According to r²SCAN, Ba$_{2}$CaCu$_{3}$F$_{14}$ (No. 15) (at 300 K) has a force from third-order IFCs as % of that from second-order IFCs at classical thermal displacements of 21, a percent of heat-carrying phonon scattering due to four-phonon processes of 12 and a coherences' conductivity κ$_{C}$ as a percentage of total lattice thermal conductivity of 37.
According to r2SCAN+U, Ba$_{3}$Mn$_{2}$ZrO$_{9}$ (No. 194) has an rms displacement of Ba along c at 298 K of 0.084 angstrom, an rms displacement of Ba perpendicular to c at 298 K of 0.074 angstrom, an rms displacement of Mn along c at 298 K of 0.053 angstrom, an rms displacement of Mn perpendicular to c at 298 K of 0.054 angstrom, an rms displacement of Zr along c at 298 K of 0.053 angstrom and an rms displacement of Zr perpendicular to c at 298 K of 0.056 angstrom.